With r2SCAN, we obtain for Pt3Cu3Al2 [Pmmm] a main component Vzz of the EFG tensor at Al of 0.81 ×10²¹ V/m², a quadrupole asymmetry parameter for aluminum of 0.12, a magnitude of the Al quadrupole coupling constant of 2.88 MHz and a highest Al NQR frequency of 0.862 MHz.

With r2SCAN, we obtain for tetragonal lanthanum zinc silicide LaZn2Si2 [No. 123] an enthalpy of formation of -0.42 eV/atom.

Calculations on rhombohedral barium protactinium iridium oxide Ba4PaIr3O12 [No. 166] with r2SCAN yield an electron band mass of 3.20 mₑ.

Calculations on monoclinic strontium neptunium plutonium nitride Sr3Np2PuN6 [No. 12] with r2SCAN yield a magnetic moment on the neptunium atom of 2.58 μ_B and a magnetic moment on the plutonium atom of 3.96 μ_B.

With r2SCAN+rVV10, we obtain for monoclinic Sn5GeTe7 [No. 12] a mean atoms-in-molecules (AIM) basin volume for Sn of 24.6 Å^3, a mean atoms-in-molecules (AIM) basin volume for Ge of 23.6 Å^3 and a mean atoms-in-molecules (AIM) basin volume for Te of 37.6 Å^3.

With r2SCAN, we obtain for orthorhombic Ti-Ir-Zn compound Ti3Ir2Zn2 [No. 65] a shear modulus of 50.2 GPa, an E of 137 GPa, a Poisson's ratio ν of 0.37, a crystal density of 10.5 g/cm³, a bulk modulus −V(∂P/∂V) of 169 GPa and an elastic anisotropy (universal index) of 6.1.

With r2SCAN+rVV10, we obtain for 2H-NbS2 [P63/mmc] a magnitude of the S quadrupole coupling constant of 2.64 MHz and a highest S NQR frequency of 1.32 MHz.

Calculations on orthorhombic scandium rhodium boride ScRhB4 [No. 65] with r2SCAN yield a Sc 3d PDOS per atom integrated over occupied states of 1.7, a Sc 3d-band center vs. EF (occupied states) of -3.62 eV, a Rh 4d PDOS per atom integrated over occupied states of 7.9, a Rh 4d-band center vs. EF (occupied states) of -4.17 eV, a B 2p PDOS per atom integrated over occupied states of 2.6 and a B 2p-band center vs. EF (occupied states) of -5.17 eV.